First-principles data

A Ga atom (with a share of the trapped electrons; neighbours O at 1.90, 1.92 and 1.94 Å; nearest metal Ga at 2.42 Å; 1.83 Å from the defect) at an O vacancy (charge 0; the missing O was bonded to 4 Ga; nearest metals Ga at 1.8 Å, Ga at 2.1 Å, Ga at 2.3 Å, Ga at 2.3 Å and Ga at 3.2 Å) in amorphous ternary oxide containing indium and gallium in a mole ratio of 1 to 2 was studied in LAK ΔSCF on r²SCAN geometries (remark: not checked against measurements; a learned potential made the glass), where its EB(Ga 2p) − ⟨EB(Ga 2p, defect-free film)⟩ equals -0.13 eV.
The (Ga_In–O_i) defect complex in bixbyite diindium trioxide (charge +2, on the In site with 6 O at 2.13 to 2.23 Å, atom: Ga with 5 O at 1.89 to 2.01 Å, part of the defect) was studied in PBEsol ΔSCF on r²SCAN geometries (remark: such values missed their lab check, which had only other elements), where its Ga 2p core-level binding energy shift relative to substitutional Ga on the In site in charge state 0 equals 1.24 eV.
Within LAK ΔSCF on r²SCAN geometries, a Ga atom (neighbours O at 1.83, 1.86, 1.86 and 1.86 Å; nearest metal Zn at 2.87 Å; 2.44 Å from the defect) at interstitial H (charge +1; as a hydroxyl; nearest metals Ga at 2.4 Å, In at 2.5 Å, Zn at 2.8 Å, Ga at 2.9 Å and In at 3.4 Å) in a-InGaZnO (In:Ga:Zn = 2:2:1) (remark: not checked against measurements; a learned potential made the glass; without the cell's charged background, about 0.2 eV higher per unit of positive charge) is found to have an EB(Ga 2p) − ⟨EB(Ga 2p, defect-free film)⟩ of 0.71 eV.
Within r²SCAN ΔSCF, the point defect H_i in cubic gallium monophosphide (charge +1, atom: Ga with 1 H at 1.89 Å and 3 P at 2.30 Å, 1.9 Å from the defect) (remark: such values missed their lab check, which had only other elements) is found to have a Ga 2p core-level binding energy shift from the defect-free crystal of 0.95 eV, a Ga 2p BE shift due to initial-state effects, relative to the perfect lattice of 0.98 eV and a ΔEB(Ga 2p) due to final-state effects (vs. the pristine host) of -0.03 eV.
A Ga atom (neighbours O at 1.81, 1.84 and 1.89 Å; H at 1.63 Å; nearest metal Ga at 2.99 Å; 1.63 Å from the defect) at an O vacancy holding one H (charge +1; as H on metal; the missing O was bonded to 1 In, 1 Ga and 1 Zn; nearest metals Ga at 1.7 Å, Zn at 2.0 Å, In at 2.3 Å, Ga at 2.8 Å and Ga at 3.3 Å) in amorphous InGaZnO4 with a low mass density of 5.53 g cm⁻³ was studied in HSE06 ΔSCF on r²SCAN geometries (remark: not checked against measurements; a learned potential made the glass; includes a lasting rearrangement of the glass; without the cell's charged background, about 0.2 eV higher per unit of positive charge), where its EB(Ga 2p) − ⟨EB(Ga 2p, defect-free film)⟩ equals 0.92 eV.
Within LAK ΔSCF on r²SCAN geometries, a Ga atom (with a share of the trapped electrons; neighbours O at 1.88, 1.88 and 1.91 Å; nearest metal Ga at 2.53 Å; 1.62 Å from the defect) at an O vacancy (charge 0; the missing O was bonded to 1 In, 2 Ga and 1 Zn; nearest metals Ga at 1.6 Å, Ga at 1.7 Å, Zn at 1.8 Å, In at 2.8 Å and Ga at 3.2 Å) in a-InGaZnO (In:Ga:Zn = 1:3:6) (remark: not checked against measurements; a learned potential made the glass) is found to have an EB(Ga 2p) − ⟨EB(Ga 2p, defect-free film)⟩ of 0.09 eV.
A Ga atom (with a share of the trapped electrons; neighbours O at 1.95, 1.97, 1.98 and 2.21 Å; nearest metal Ga at 2.51 Å; 3.36 Å from the defect) at interstitial H (charge -1; as a hydroxyl; nearest metals Ga at 2.4 Å, Ga at 2.6 Å, Ga at 2.7 Å, Ga at 2.8 Å and Ga at 2.9 Å) in amorphous Ga2O3 was studied in LAK ΔSCF on r²SCAN geometries (remark: not checked against measurements; a learned potential made the glass; metals trap two of the electrons, and in HSE06 such forms are almost never as stable as charge +1; includes a lasting rearrangement of the glass; without the cell's charged background, about 0.2 eV higher per unit of positive charge), where its EB(Ga 2p) − ⟨EB(Ga 2p, defect-free film)⟩ equals -0.37 eV.
Within HSE06 ΔSCF on r²SCAN geometries, interstitial Ga in wurtzite GaN (P63mc) (charge +1, atom: Ga with 3 N at 1.90 to 2.10 Å and 6 Ga at 2.25 to 2.71 Å, part of the defect) (remark: such values missed their lab check, which had only other elements) is found to have a Ga 2p core-level binding energy shift from the defect-free crystal of 0.55 eV.
Within r²SCAN ΔSCF, a Ga atom (neighbours O at 1.83, 1.86 and 1.88 Å; H at 1.57 Å; nearest metal In at 3.05 Å; 1.57 Å from the defect) at an O vacancy holding one H (charge -1; as H on metal; the missing O was bonded to 1 In, 1 Ga and 1 Zn; nearest metals In at 1.7 Å, In at 2.0 Å, In at 2.3 Å, Zn at 2.3 Å and Zn at 3.7 Å) in a-InGaZnO (In:Ga:Zn = 5:1:6) (remark: not checked against measurements; a learned potential made the glass; the structure isn't a minimum in HSE06; metals trap two of the electrons, and in HSE06 such forms are almost never as stable as charge +1; without the cell's charged background, about 0.2 eV higher per unit of positive charge) is found to have an EB(Ga 2p) − ⟨EB(Ga 2p, defect-free film)⟩ of 0.00 eV.
Within HSE06 ΔSCF on r²SCAN geometries, a metal with a share of the trapped electrons at an O vacancy (charge 0) in a-InGaZnO (In:Ga:Zn = 4:1:1) (remark: not checked against measurements; a learned potential made the glass; some sites aren't minima in HSE06) is found to have a Ga 2p core-level shift (CLS) averaged over 5 Ga sites and referenced to the mean Ga binding energy in the defect-free film of -0.25 eV, a minimum Ga 2p core-level shift (CLS) across 5 Ga sites, referenced to the mean Ga binding energy in the defect-free film of -0.36 eV, a Ga 2p chemical shift with respect to the average Ga 2p binding energy in the defect-free film, highest of 5 sites where that atom is gallium of -0.10 eV and a Ga 2p binding energy shift scatter (1σ, 5 sites where the selected atom is Ga) of 0.11 eV.
A Ga atom (with a share of the trapped electrons; neighbours O at 1.89, 1.94, 1.95 and 2.07 Å; nearest metal In at 2.75 Å; 1.75 Å from the defect) at an O vacancy (charge 0; the missing O was bonded to 1 In and 2 Ga; nearest metals In at 1.6 Å, Ga at 1.7 Å, Ga at 2.1 Å, Ga at 3.5 Å and Ga at 3.7 Å) in amorphous In-Ga-Zn oxide (In:Ga:Zn = 1:2:1) was studied in r²SCAN ΔSCF (remark: not checked against measurements; a learned potential made the glass), where its EB(Ga 2p) − ⟨EB(Ga 2p, defect-free film)⟩ equals -0.41 eV.
The (Ga_Zn–Mg_Zn) defect complex in wurtzite zinc monoxide (P63mc) (charge +1, atom: Ga with 4 O at 1.87 to 1.88 Å, part of the defect) was studied in PBEsol ΔSCF on r²SCAN geometries (remark: such values missed their lab check, which had only other elements), where its Ga 2p core-level binding energy shift relative to substitutional Ga on the Zn site in charge state +1 equals 0.01 eV.
A Ga atom (neighbours O at 1.83, 1.84 and 1.91 Å; H at 1.55 Å; nearest metal Zn at 3.05 Å; 1.55 Å from the defect) at an O vacancy holding two H (charge 0; as two H on metals; the missing O was bonded to 3 Ga; nearest metals Ga at 1.9 Å, Ga at 2.0 Å, Ga at 2.4 Å, Ga at 3.3 Å and Ga at 3.4 Å) in amorphous ternary oxide containing gallium and zinc in a mole ratio of 2 to 1 was studied in r²SCAN ΔSCF (remark: not checked against measurements; a learned potential made the glass), where its EB(Ga 2p) − ⟨EB(Ga 2p, defect-free film)⟩ equals 0.06 eV.
A Ga atom (neighbours O at 1.89, 1.90, 1.93 and 1.96 Å; H at 1.74 Å; nearest metal Zn at 2.78 Å; 1.74 Å from the defect) at interstitial H (charge -1; as H on metal; nearest metals Ga at 1.7 Å, Ga at 1.8 Å, In at 2.7 Å, Zn at 3.0 Å and Ga at 3.3 Å) in a-InGaZnO (In:Ga:Zn = 2:1:2) was studied in r²SCAN ΔSCF (remark: not checked against measurements; a learned potential made the glass; usually not the lowest form at this charge; without the cell's charged background, about 0.2 eV higher per unit of positive charge), where its EB(Ga 2p) − ⟨EB(Ga 2p, defect-free film)⟩ equals -0.08 eV.
Within HSE06 ΔSCF on r²SCAN geometries, the (Ga_Si–Sb_Si) defect complex in zincblende Si0.5Ge0.5 (an ordered alloy, charge 0, atom: Ga with 4 Ge at 2.41 to 2.42 Å, part of the defect) (remark: such values missed their lab check, which had only other elements; one k-point can split like atoms by about 0.3 eV) is found to have a Ga 2p core-level binding energy shift relative to substitutional Ga on the Si site in charge state -1 of 0.30 eV.
Within HSE06 ΔSCF, a Ga atom (bonded to 3 O at 1.78 to 1.81 Å and 1 F at 1.95 Å; bonded to the added F; 0.5 Å into the β-Ga2O3 from the interface) at an O vacancy with added F (charge +1; 1.1 Å into the β-Ga2O3 from the interface) in a stack of Al2O3 (amorphous) on Ga2O3(-201) (β phase) (remark: atoms' shifts narrowly missed their lab check; one small model of the interface; the glass has partly ordered) is found to have a ΔBE (Ga 2p, same atom, with defect minus without) of 1.09 eV.
A Ga atom (neighbours O at 1.81, 1.84, 1.85 and 1.93 Å; nearest metal Ga at 3.15 Å; 3.72 Å from the defect) at interstitial H (charge +1; as a hydroxyl; nearest metals Ga at 2.3 Å, Zn at 2.4 Å, Ga at 2.8 Å, In at 3.1 Å and Zn at 3.2 Å) in amorphous In-Ga-Zn oxide (In:Ga:Zn = 4:2:3) was studied in r²SCAN ΔSCF (remark: not checked against measurements; a learned potential made the glass; without the cell's charged background, about 0.2 eV higher per unit of positive charge), where its EB(Ga 2p) − ⟨EB(Ga 2p, defect-free film)⟩ equals 0.36 eV.
A Ga atom (bonded to 4 N at 1.94 to 1.96 Å; 3.4 Å from the defect's centre; 1.6 Å into the Al0.25Ga0.75N from the interface at the Ga face (0001) of GaN) at interstitial H (charge +1; 2.7 Å into the Al0.25Ga0.75N from the interface at the Ga face (0001) of GaN) in a stack of commensurately strained Al0.25Ga0.75N on (0001) GaN was studied in PBEsol ΔSCF on HSE06 geometries (remark: atoms' shifts narrowly missed their lab check; one small model of the interface; the alloy is an ordered stand-in; includes this model's interface dipole), where its Ga 2p binding energy shift referenced to the average in the interior of defect-free GaN equals 0.40 eV, its ΔE_init(Ga 2p) relative to the mean binding energy inside defect-free GaN equals 0.37 eV and its final-state shift ΔE_fin(Ga 2p) relative to the defect-free GaN interior mean equals 0.03 eV.
A Ga atom (neighbours O at 1.80, 1.82, 1.86 and 2.00 Å; nearest metal Ga at 3.02 Å; 2.46 Å from the defect) at interstitial H (charge +1; as a hydroxyl; nearest metals Ga at 2.5 Å, Ga at 2.6 Å, In at 2.9 Å, In at 3.3 Å and Zn at 3.5 Å) in amorphous In-Ga-Zn oxide (In:Ga:Zn = 1:3:2) was studied in LAK ΔSCF on r²SCAN geometries (remark: not checked against measurements; a learned potential made the glass; without the cell's charged background, about 0.2 eV higher per unit of positive charge), where its EB(Ga 2p) − ⟨EB(Ga 2p, defect-free film)⟩ equals 0.59 eV.
Within LAK ΔSCF on r²SCAN geometries, a Ga atom (neighbours O at 1.79, 1.84 and 1.85 Å; H at 1.63 Å; nearest metal In at 3.11 Å; 1.63 Å from the defect) at an O vacancy holding one H (charge +1; as H on metal; the missing O was bonded to 2 In and 1 Ga; nearest metals Ga at 2.0 Å, In at 2.4 Å, In at 2.7 Å, In at 3.1 Å and In at 3.3 Å) in a-InGaZnO (In:Ga:Zn = 10:1:1) (remark: not checked against measurements; a learned potential made the glass; without the cell's charged background, about 0.2 eV higher per unit of positive charge) is found to have an EB(Ga 2p) − ⟨EB(Ga 2p, defect-free film)⟩ of 0.04 eV.
A Ga atom (with a share of the trapped electrons; neighbours O at 1.85, 1.93 and 1.94 Å; nearest metal In at 2.71 Å; 1.51 Å from the defect) at an O vacancy (charge 0; the missing O was bonded to 1 In and 2 Ga; nearest metals Ga at 1.5 Å, In at 1.9 Å, Ga at 2.4 Å, Ga at 2.7 Å and Ga at 3.5 Å) in amorphous ternary oxide containing indium and gallium in a mole ratio of 3 to 1 was studied in LAK ΔSCF on r²SCAN geometries (remark: not checked against measurements; a learned potential made the glass), where its EB(Ga 2p) − ⟨EB(Ga 2p, defect-free film)⟩ equals -0.67 eV.
Within HSE06 ΔSCF on r²SCAN geometries, a Ga atom (neighbours O at 1.81, 1.86, 1.87 and 2.00 Å; nearest metal Ga at 2.88 Å; 2.45 Å from the defect) at an O vacancy (charge +2; the missing O was bonded to 1 In and 2 Ga; nearest metals Ga at 2.4 Å, In at 2.5 Å, Ga at 2.9 Å, Ga at 2.9 Å and Ga at 3.3 Å) in amorphous In-Ga-Zn oxide (In:Ga:Zn = 1:4:1) (remark: not checked against measurements; a learned potential made the glass; without the cell's charged background, about 0.2 eV higher per unit of positive charge) is found to have an EB(Ga 2p) − ⟨EB(Ga 2p, defect-free film)⟩ of 0.96 eV.
Within LAK ΔSCF on r²SCAN geometries, a Ga atom (neighbours O at 1.82, 1.83, 1.86 and 1.92 Å; nearest metal Zn at 3.03 Å; 2.09 Å from the defect) at an O vacancy (charge +2; the missing O was bonded to 1 In, 2 Ga and 1 Zn; nearest metals Ga at 2.1 Å, Ga at 2.2 Å, In at 2.7 Å, Ga at 3.0 Å and Zn at 3.1 Å) in a-InGaZnO (In:Ga:Zn = 2:1:1) (remark: not checked against measurements; a learned potential made the glass; includes a lasting rearrangement of the glass; without the cell's charged background, about 0.2 eV higher per unit of positive charge) is found to have an EB(Ga 2p) − ⟨EB(Ga 2p, defect-free film)⟩ of 0.14 eV.
A Ga atom (with a share of the trapped electrons; neighbours O at 1.97, 1.98, 1.99 and 2.05 Å; nearest metal Ga at 2.64 Å; 1.64 Å from the defect) at an O vacancy (charge 0; the missing O was bonded to 3 Ga; nearest metals Ga at 1.6 Å, Ga at 1.6 Å, Ga at 2.3 Å, Ga at 3.3 Å and Ga at 3.7 Å) in amorphous ternary oxide containing gallium and zinc in a mole ratio of 5 to 1 was studied in HSE06 ΔSCF on r²SCAN geometries (remark: not checked against measurements; a learned potential made the glass), where its EB(Ga 2p) − ⟨EB(Ga 2p, defect-free film)⟩ equals -0.09 eV.